Computed values

We ran mBEEF on IrPdSi<sub>2</sub>(010) surface in P2<sub>1</sub>/m (thickness t = 8.8 Å) and found that its near-Fermi-level density of states (DOS, window half-width ≈ 0.2 eV) is 0.452 states/eV per atom. We ran HSE06 hybrid DFT on Cd<sub>2</sub>Zn<sub>3</sub>S<sub>5</sub> in C2 and found that its shortest interatomic distance is 2.351 angstrom. When Sr3BiO6 in R-3 is calculated with DFT-LDA, the near-Fermi-level density of states (DOS, window half-width ≈ 0.4 eV) is 1.043 states/eV per atom. When CoNi<sub>3</sub>Ag<sub>2</sub>Al<sub>6</sub> in I4mm is calculated with DFT (PBEsol), the ΔE<sub>f</sub> is -0.46 eV/atom. We ran DFT (PBEsol) on TaRhNiCu in I-4m2 and found that its ΔE<sub>f</sub> is -0.36 eV/atom. We ran EV93 on Cs<sub>2</sub>Cd<sub>2</sub>OSe<sub>2</sub>(010) surface in C2/m (thickness t = 10.8 Å) and found that its EA is 2.22 eV. When a Bi-for-Cu substitution in chalcopyrite CuBSe<sub>2</sub> in I-42d (1 out of 10) is calculated with DFT (PBEsol), the substitution energy E<sub>sub</sub> is 3.95 eV. When Cs<sub>2</sub>RbI<sub>3</sub>(100) surface in Immm (thickness t = 8.0 Å) is calculated with r2SCAN meta-GGA, the γ<sub>surf</sub> is 0.17 J m⁻². When a film, in (0001) orientation, of TaCo<sub>2</sub>Ni (film thickness ~12 Å, plane indexed on the ordered lattice, Ru replacing the outermost Co atoms) is calculated with HSE06 hybrid DFT, the E<sub>vac</sub> − E<sub>F</sub> is 5.40 eV. We ran HSE06 hybrid DFT on a film, in (100) orientation, of YbCuSb<sub>2</sub> (roughly 13 angstroms thick) and found that its near-Fermi-level density of states (DOS, window half-width ≈ 0.2 eV) is 0.321 states/eV per atom. We ran HSE06 hybrid DFT on Mg<sub>2</sub>Zn<sub>4</sub>S<sub>5</sub>Te in P3 and found that its theoretical largest gap near E<sub>F</sub> is 3.372 eV and its theoretical energy gap between occupied and unoccupied states is 3.372 eV. We ran r2SCAN meta-GGA on a neutral La-on-K antisite defect in KLaTi<sub>2</sub>O<sub>6</sub> in Imm2 (supercell of 40 atoms) and found that its average outward displacement of the defect's nearest neighbors is -0.080 angstrom and its displacement d<sub>max</sub> of the most displaced host atom is 0.118 angstrom.